First-principles data

According to LAK on r2SCAN geometries, an O atom (bonded to 3 In and 1 Zn; 2.97 Å from the defect) at an O vacancy with one H 3.7 Å away (charge -1; as H on metal; the missing O was bonded to 1 In, 1 Ga and 2 Zn; the metals nearest to the vacant site are Zn at 1.6 Å, In at 2.0 Å, In at 2.2 Å, Zn at 2.3 Å and Ga at 3.0 Å) in amorphous phase of In-Ga-Zn-O with 4:2:3 cation stoichiometry (remark: such values missed their lab check; a learned potential made the glass; it may ionize in a larger cell; metals trap two of the electrons, and in HSE06 such forms are almost never as stable as charge +1) has an electric quadrupole coupling constant C_Q of the O-17 nucleus of 2.70 MHz. At the LAK ΔSCF on r2SCAN geometries level, an O atom (neighbours In at 2.14 Å (which has 6 O), In at 2.16 Å (6 O), In at 2.17 Å (5 O), In at 2.21 Å (5 O); 3.04 Å from the defect) at an O vacancy (charge 0; the missing O was bonded to 3 In; nearest metals In at 2.3 Å, In at 2.3 Å, In at 2.4 Å, In at 2.8 Å and In at 3.2 Å) in indium zinc oxide (amorphous, 5 In per 1 Zn) (remark: not checked against measurements; a learned potential made the glass) shows an O 1s core-level binding energy shift relative to the O average in the defect-free film of 0.19 eV.